crystal	space group	case	method	remark	result
Ca$_2$SnSe$_2$S	No. 44	under biaxial strain of +1.5% in the (001) plane	rSCAN	-	mean atomic volume 26 Å^3/atom
Pd$_2$In$_3$	No. 164	under uniaxial strain of +2.4% in the [0001] direction	r²SCAN	doubtful: the k-mesh, or the interpolation on it, may be too coarse; without LO-TO splitting	highest-frequency Γ mode without LO–TO splitting 172 cm-1
Al$_3$As$_2$Sb	No. 119	under biaxial strain of -3% in the (001) plane	r²SCAN	-	calculated lowest direct band-gap energy E$_{dir}$ 1.642 eV
YZrLi$_2$	No. 225	-	HSE	without LO-TO splitting	highest-frequency Γ mode without LO–TO splitting 365 cm-1
Hf2RhCu3	P4mm	-	AM05	-	DOS near E$_F$ (about ±0.2 eV) 0.500 states/eV per atom
MoZn	No. 11	-	r²SCAN	-	electron-phonon coupling parameter 0.346; electron mean free path λ (300 K) 8.303 nm
Ga$_2$In$_5$P$_7$	No. 44	-	GGA-PBEsol	-	polycrystalline P-wave velocity 5.070 km s⁻¹; transverse acoustic velocity v$_T$ in polycrystalline form 2.808 km s⁻¹; Debye temperature (elastic) 323.7 K
Cs$_2$SiCl$_6$	No. 225	-	GGA-PBEsol	-	mean atomic volume 29 Å^3/atom
Pb$_3$Sn$_2$SeTe$_4$	No. 107	-	HSE	-	calculated energy gap 0.5 eV
SrPb$_4$SeS$_4$	No. 44	-	r²SCAN	-	ε$_∞$ (isotropic average) 11.15; static refractive index n(0) averaged over directions 3.339
Cd6HgTe7	R3m	-	r²SCAN	-	hole conductivity effective mass (directional harmonic mean) 0.188 m_0
Pb3SnS4	R-3m	at 4 GPa	DFT-LDA	without LO-TO splitting	highest-frequency Γ mode without LO–TO splitting 252 cm-1
MgZnGeS$_4$	No. 82	-	r²SCAN	-	hole conductivity effective mass (directional harmonic mean) 0.656 m_0
V$_3$Cu$_5$	No. 38	-	PET-OMat-S (machine-learned potential)	-	E$_f$ 0.2 eV atom⁻¹
Pb$_7$Si	No. 160	-	GGA-PBEsol	-	wavenumber of the lowest-lying optical phonon at the Brillouin zone centre (negative if imaginary) 13.93 cm-1
YAu$_4$CuGa$_2$	No. 123	-	r²SCAN+SOC	-	DOS near E$_F$ (about ±0.2 eV) 0.357 states/eV per atom
Li2O	Fm-3m	-0.5% uniaxial strain along [001]	rigid-ion Morse (force field)	-	strain energy per atom 0.070 meV atom⁻¹; uniaxial stress σ (positive in tension) -0.542 GPa
CaMgTl2BrCl5	P1	at 2 GPa	r²SCAN	-	wavenumber of the lowest-lying optical phonon at the Brillouin zone centre (negative if imaginary) 30.84 cm-1; ε$_∞$ (isotropic average) 3.591; static refractive index n(0) averaged over directions 1.895
TiIr	No. 65	-	HISS	-	DOS near E$_F$ (about ±0.4 eV) 0.267 states/eV per atom
TiP$_2$O$_6$F$_2$	No. 147	-	MS1	doubtful	average electron effective mass 2.00 m_0
BiCuO$_2$	No. 194	-	GGA-PBEsol	doubtful	ε$_∞$ (isotropic average) 6.955; static refractive index n(0) averaged over directions 2.637
Mg$_2$ScZrAu$_2$Ag$_2$	No. 115	-	vdW-DF3-opt1	-	DOS near E$_F$ (about ±0.2 eV) 0.609 states/eV per atom
YHfZr	No. 156	-	r²SCAN	-	E$_f$ 0.2 eV atom⁻¹
SrMgAg$_5$	No. 119	under uniaxial strain of -0.75% in the [001] direction	GGA-PBEsol	without LO-TO splitting	highest-frequency Γ mode without LO–TO splitting 278 cm-1